Simulation summary

At the r2SCAN, of the electrons alone, at long wavelengths level, BaAl2Si2O8 (C2/c, No. 15) shows an index of refraction of 1.597 and a Δn of 0.011. In experiments on it, the refractive index is 1.59 (celsian, at 589 nm, single listed value) and the size of the birefringence is 0.01 (celsian, at 589 nm). According to r2SCAN, ThIrP (P-6m2, No. 187) has a spectral bandwidth of optical hyperbolicity of 0.00 eV, a C* of 10, a lightness index L* of 70, a red–green coordinate a* of 9, a b* value of 5 and a lowest principal plasma energy of 2.86 eV. At the r2SCAN+rVV10 level, K2Ag3BH4 (R3, No. 146) shows a ΔEf of -0.21 eV/atom. At the r2SCAN+rVV10, for the best-conducting or the mean polarisation level, Li2Ti2CO2 (R-3m, No. 166) shows an energy of the lowest-lying plasmon mode for the most conducting or the mean polarization of 6.49 eV. According to r2SCAN+rVV10, KGe2SiP3 (Pmc21, No. 26) has an ε(0) of 8.9. According to r2SCAN+D4, averaged at 300 K, AlGeTe (R-3m) has an average hole effective mass of 0.36 m0. According to HSE06, MgSnN2 (R-3m, No. 166) has a ΔEf of -0.28 eV/atom. According to GW (G₀W₀@r2SCAN), AgTe (P21/c, No. 14) (start: r²SCAN) has a calculated electronic band gap of 0.91 eV. Experimentally, AgTe (orthorhombic, Pnma) has a band gap of 0.73 eV. According to r2SCAN+rVV10, ZrIr3B4 (P63/m, No. 176) has a volume per atom of 10.9 A^3/atom. According to r2SCAN, Pr2Sn2O7 (Fd-3m, No. 227) has a volume per atom of 13.8 A^3/atom. At the r2SCAN level, VNiB3 (Cmcm) shows a volume per atom of 7.8 A^3/atom. According to r2SCAN+rVV10, TaS2 (P3m1) has a magnetic moment of 0.00 Bohr magnetons per atom. At the r2SCAN level, ordered MnSe0.5S0.5 (Pmmn, No. 59) shows a mh* along the heaviest direction of 0.66 m0, a VB1–VB2 splitting at the VBM of 0.06 eV, a minimum energy separation to the next conduction band for states near the CBM of 0.00 eV and a smallest energy separation to the next band among states near the valence band maximum of 0.01 eV. At the rev-vdW-DF2 level, AsP (Cmc21, No. 36) shows a volume per atom of 21.2 A^3/atom. According to r2SCAN, CsNbB2O6 (Pmn21, No. 31) has a m*_DOS,e of 1.11 m0, a m*e along the lightest axis of 0.74 m0, an electron effective mass in the heaviest direction of 1.83 m0, an interband spacing to the next-higher band at the electron band edge of 0.28 eV, a density of states effective mass of holes mdh of 4.54 m0 and a minimum eigenvalue of the hole effective-mass tensor of 1.87 m0. According to r2SCAN+rVV10, CsCu3NiTe3 (Pmm2, No. 25) has a calculated density of 6.61 g/cm^3, an energy above the convex hull of competing phases of 93 meV/atom, a cohesive energy of 3.49 eV/atom and a N(EF) of 0.47 per eV per atom. According to HSE06, CuCoO2 (P63/mmc) has a calculated smallest direct gap of 3.14 eV. According to r2SCAN+rVV10, Ra2NiCl6 (Fm-3m, No. 225) has a magnetic moment of 0.00 Bohr magnetons per atom. At the self-consistent phonons (a learned potential corrected by r2SCAN, on DFT's structure as the potential relaxed it when warm) level, Y2WSiO8 (I-4, No. 82) (temperature: 300) shows an onset temperature of phonon stability (SCPH, ML potential corrected to r²SCAN) of 590 K. According to PBE, Li2Ba3CuAs3 (P-6m2, No. 187) has a m*e along the lightest axis of 0.13 m0, an electron effective mass in the heaviest direction of 0.15 m0, a m*_DOS,e of 0.11 m0, an interband spacing to the next-higher band at the electron band edge of 0.40 eV, a minimum energy separation to the next conduction band for states near the CBM of 0.32 eV and a minimum eigenvalue of the hole effective-mass tensor of 0.28 m0. At the HSE06+D3 level, KPt4Ge (P-6m2) shows a calculated electronic band gap of 0.00 eV. According to DD-r2SCANH with spin-orbit coupling, CsGe4(SeH)3Se7 (R3, No. 146) has an offset of the lowest direct gap above the band gap computed with DD-r²SCANH of 0.12 eV. According to r2SCAN+rVV10, LuWSe2Br3 (C2) has a calculated EP at the smallest direct gap of 3.01 eV. According to r2SCAN+rVV10, KPb2Br5 (I4/mcm, No. 140) has a ΔEf of -1.30 eV/atom.